Computed values

Ti2CN (space group I4_1/amd, no. 141), vacancy-mediated Cr diffusion, ordered alloy, substitutional on the Ti site, paired with a Ti vacancy by DFT (r2SCAN) => q_Bader(Cr) at the transition state 1.35 e, magnetic moment of Cr at the transition state 1.81 Bohr magnetons, transition-state relaxation volume 2.9 Å³, closest Cr-N contact in the saddle-point configuration 2.01 angstrom, closest Cr-C contact in the saddle-point configuration 2.01 angstrom, closest Cr-Ti contact in the saddle-point configuration 2.47 angstrom
Ni2Si (space group Pnma), added Cr atom, having taken the site of one Ni, which it pushed off by DFT (r2SCAN) => Bader charge on Cr 0.85 e, magnetic moment on the Cr atom 2.90 Bohr magnetons, relaxation volume 22.2 Å³, shortest Cr-Si interatomic distance 2.46 angstrom, shortest Cr-Ni interatomic distance 2.59 angstrom
Mo2C (space group Pbcn), Cr on Mo's site by DFT (r2SCAN) => Bader charge on Cr 0.92 e, magnetic moment on the Cr atom 2.14 Bohr magnetons, relaxation volume -2.4 Å³, shortest Cr-C interatomic distance 2.05 angstrom
IrO2 (space group P4_2/mnm, no. 136), Cr incorporated on the Ir sublattice by DFT (r2SCAN) => Bader charge on Cr 1.97 e, magnetic moment on the Cr atom 2.45 Bohr magnetons, relaxation volume -2.8 Å³, shortest Cr-O interatomic distance 1.95 angstrom